{"compound": "ordered ZnSe0.5Te0.5", "space_group": "No. 160", "method": "PBEsol", "calculated smallest direct gap [eV]": 0.509, "observed": "ZnSe0.5Te0.5 (alloy, F-43m): band gap 2.12 eV"}
{"compound": "krypton", "space_group": "No. 225", "method": "HSE06+D3", "calculated smallest direct gap [eV]": 8.644, "G_H [GPa]": 0.88, "Hill Young's modulus E_H [GPa]": 2.23, "elastic stiffness c11 [GPa]": 2.28, "elastic stiffness c12 [GPa]": 1.30, "elastic stiffness c44 [GPa]": 1.30, "observed": "Kr (solid, Fm-3m): band gap 11.61 eV"}
{"compound": "CuAg3Hg2Si2S8", "space_group": "No. 1", "system": "at a pressure of 0.5 GPa", "method": "M06-HF", "calculated smallest direct gap [eV]": 7.009}
{"compound": "LuTaN2O", "space_group": "No. 14", "method": "r²SCAN0", "calculated smallest direct gap [eV]": 4.395}
{"compound": "Cs2CdSnTeSe3", "space_group": "No. 8", "method": "PBE0", "calculated smallest direct gap [eV]": 3.155}
{"compound": "hexagonal lanthanum(III) oxide", "space_group": "No. 164", "system": "+2% [11-20] uniaxial strain, lateral dimensions fixed", "method": "PBE0@PBE", "calculated smallest direct gap [eV]": 6.581, "observed": "La2O3 (C-form, Ia-3): optical gap 5.6 eV (film, onset of strong absorption, UV absorption edge)"}
{"compound": "BaHSeI", "space_group": "P63mc", "system": "on the lattice of BaHSI", "method": "HSE06", "calculated smallest direct gap [eV]": 4.394}
{"compound": "C4H6O4", "space_group": "No. 14", "method": "rVV10", "calculated smallest direct gap [eV]": 3.285}
{"compound": "thallous sulfide", "space_group": "No. 12", "method": "HSE06", "calculated smallest direct gap [eV]": 0.887, "observed": "Tl2S (R-3): band gap 1.2 eV"}
{"compound": "LiBGeO4", "space_group": "No. 82", "method": "mBJ", "calculated smallest direct gap [eV]": 7.439}
{"compound": "ordered In0.5Al0.5WO4", "space_group": "No. 164", "method": "HSE06", "calculated smallest direct gap [eV]": 5.340, "median of the optical transition energies [eV]": 9.035}
{"compound": "Cs3K2AgSb2", "space_group": "No. 166", "system": "under biaxial strain of -3.6% in the (10-10) plane, other dimensions fixed", "method": "HSE06", "calculated smallest direct gap [eV]": 2.074, "directionally averaged hole effective mass (harmonic mean) [m_0]": 1.135, "ΔE vs. the undeformed cell [meV/atom]": 14.09, "average in-plane stress (tensile positive) [GPa]": -1.599}
{"compound": "Cd4SeTeS2", "space_group": "Amm2", "method": "GLLB-SC", "calculated smallest direct gap [eV]": 1.039}
{"compound": "Sn2Cd2S3Se", "space_group": "Pmm2", "method": "HSE06", "calculated smallest direct gap [eV]": 1.157, "median of the optical transition energies [eV]": 5.082}
{"compound": "CaLa2ZrO6", "space_group": "R3", "method": "HSE06", "calculated smallest direct gap [eV]": 6.206}
{"compound": "Pb4CdSeTe4", "space_group": "I4/mmm", "method": "HSE06", "calculated smallest direct gap [eV]": 1.294, "median of the optical transition energies [eV]": 2.509}
{"compound": "Tl4CdHgSi2Se8", "space_group": "P-42m", "system": "on the lattice of Tl4CdHgSi2Te8", "method": "evGW0@r²SCAN", "calculated smallest direct gap [eV]": 2.079, "median of the optical transition energies [eV]": 5.246}
{"compound": "Cu4Al2InBS8", "space_group": "C2", "system": "+1% biaxial strain in the (001) plane, other dimensions held", "method": "PBEsol", "calculated smallest direct gap [eV]": 1.230}
{"compound": "KYbBr3", "space_group": "Pm-3m", "system": "+0.75% biaxial strain in the (111) plane", "method": "HSE06", "remark": "4f levels left out", "calculated smallest direct gap [eV]": 5.317, "directionally averaged hole effective mass (harmonic mean) [m_0]": 1.344, "ΔE vs. the undeformed cell [meV/atom]": 0.368, "average in-plane stress (tensile positive) [GPa]": 0.224}
{"compound": "Zn5Se4Te", "space_group": "P3m1", "method": "r²SCAN", "calculated smallest direct gap [eV]": 1.016}
{"compound": "Li2CdSiS2Se2", "space_group": "No. 9", "system": "under biaxial strain of +1.5% in the (001) plane, other dimensions fixed", "method": "HSE12", "calculated smallest direct gap [eV]": 3.233}
{"compound": "Rb2TaSBr5", "space_group": "No. 107", "system": "lattice parameters set to Cs2TaSBr5 values", "method": "evGW@r²SCAN", "calculated smallest direct gap [eV]": 5.053}
{"compound": "La2AgAuO4", "space_group": "No. 2", "system": "uniaxially strained by -1% along [010]", "method": "DD-r²SCANH", "calculated smallest direct gap [eV]": 3.336}
{"compound": "AlNbF8", "space_group": "No. 38", "method": "HSE06", "calculated smallest direct gap [eV]": 6.362}